Computed values

Q: What does HSE06-D3(BJ)//r²SCAN+rVV10 give for the reaction O-H* + SiMe2Cl2 → O-SiMe2Cl* + HCl (SiMe2Cl2 = dichlorodimethylsilane) on a-SiO₂ with an OH site density of 4.1 sites/nm² (1.45 nm² surface unit cell) (remark: r2SCAN+rVV10 missed its lab check on barriers; one patch of a glass that a learned potential made; the adsorbed and transition states count from slightly different forms of the surface; the reference surface relaxed to a lower form; the slab has a lower form)?
A: The activation barrier (from the adsorbed state) is 1.15 eV.

Q: What does RPBE//r²SCAN+rVV10 give for the etch step (*Si)2(*SiH)SiH + HF(g) + NH3(g) → (*Si)2(*SiH)SiF + H2(g) + NH3(g) (HF replacing H, with NH3 as the proton's relay) on Si(100)-(2×1) passivated with one H per dimer atom (two per dimer) (surface unit cell of 1.18 nm²) (remark: r2SCAN+rVV10 missed its lab check on barriers; a barrierless path may exist; a higher saddle may lie on the way; the saddle covers only a later part of the step)?
A: The activation barrier (from the adsorbed state) is 0.68 eV and the transition-state energy (relative to the separated reactants) is 0.41 eV.